DFT results

| compound | symmetry | observed | theory | remark | formation energy [eV/atom] |
|---|---|---|---|---|---|
| SnTaTiSe6 | P3m1, no. 156 | - | vdW-DF2 | - | -0.66 |
| SrCa2LaRh | P4/mmm | - | r²SCAN | - | -0.30 |
| HfTa2SiC4 | P3m1, no. 156 | - | LDA | doubtful: it includes the strain energy of another functional's geometry | 0.00 |
| AlLaS2 | Pmn21, no. 31 | - | GGA-PBEsol | - | -1.53 |
| MgSO4 | F-43m, no. 216 | MgSO4 (orthorhombic): formation enthalpy = -1278.2 kJ/mol (298 K) | HSE06 | doubtful: it includes the strain energy of another functional's geometry | -2.09 |
| SnAgBaNaTe4 | I-4, no. 82 | - | rev-vdW-DF2 | - | -0.68 |
| Al4GaInSb6 | P3m1, no. 156 | - | r²SCAN | - | -0.24 |
| AgZnLa2Ge2 | P-6m2, no. 187 | - | vdW-DF-cx | doubtful: it includes the strain energy of another functional's geometry | -0.67 |
| Ag2AlAsS4 | P1 | - | PBEsol+D3 | doubtful: it includes the strain energy of another functional's geometry | -0.43 |
| KN3 | R-3m | KN3 (I4/mcm): formation enthalpy = -0.33 kcal/mol | PET-OMat-S (machine-learned potential) | - | -0.25 |
| Co2Ni2Ga3Hg | Fmmm | - | r²SCAN | - | -0.04 |
| MgTa2C | R3m | - | GGA-PBEsol | - | -0.33 |
| Zn3PbTe2Se2 | Cmm2, no. 35 | - | GGA-PBEsol | - | -0.39 |
| Al2GaBSb4 | Pmm2, no. 25 | - | PET-OMat-S (machine-learned potential) | - | 0.07 |
| Hg2Cd2Se3S | C2, no. 5 | - | r²SCAN | - | -0.51 |
| Zn2YMg | Fm-3m, no. 225 | - | HSE06 | - | -0.36 |